Q: What does band alignment (HSE06, as a correction to r2SCAN) give for a (010)-oriented surface of perovskite gadolinium orthogallate (against: SiC) (remark: about 0.8 eV less on a face of like energy)?
A: The hole barrier height Φh from cubic-phase SiC (HSE06) is 1.13 eV and the lowest carrier injection barrier from cubic-phase SiC calculated with HSE06 for the lowest-energy facet is 1.13 eV.

Task: estimate the band alignment (HSE06, as a correction to r2SCAN) result for a (010)-oriented surface of CaYMgTaO6 (space group #7) (against: SiC) (remark: about 0.4 eV more on a face of like energy).
Answer: hole barrier height Φh from cubic-phase SiC (HSE06) 1.18 eV and lowest carrier injection barrier from cubic-phase SiC calculated with HSE06 for the lowest-energy facet 1.18 eV